{"compound": "wurtzstannite Cu2HgGeS4", "method": "mBJ", "theoretical VBM–CBM gap [eV]": 0.6, "experiment": "band gap = 1.6 eV (high-temperature orthorhombic)"}
{"compound": "Ga2Sc2AlN5", "space_group": "R3m", "system": "at 3 GPa", "method": "r2SCAN+D3(BJ)-ATM", "theoretical VBM–CBM gap [eV]": 1.1}
{"compound": "CsRbOsO2F4", "space_group": "Cm", "system": "(001) in-plane biaxial strain of +3%, no out-of-plane cell relaxation", "method": "SOGGA11", "theoretical VBM–CBM gap [eV]": 1.5}
{"compound": "pentacopper silicide (Cu5Si)", "space_group": "P-62m", "method": "HISS+SOC", "theoretical VBM–CBM gap [eV]": 0.0}
{"compound": "RbK2LaBr6", "space_group": "R3", "system": "-1% isotropic strain within the (0001) plane", "method": "HSE06", "theoretical VBM–CBM gap [eV]": 5.8}
{"compound": "Co2NiIn2", "space_group": "R3m", "method": "PBEsol+DMFT", "theoretical VBM–CBM gap [eV]": 0.0}
{"compound": "MgCd3S2Se2", "space_group": "R3m", "system": "with the lattice vectors of MgPb3S2Se2", "method": "HSEsol", "theoretical VBM–CBM gap [eV]": 1.3}
{"compound": "HfSiC2", "space_group": "P63mc", "method": "HSE06", "theoretical VBM–CBM gap [eV]": 1.8}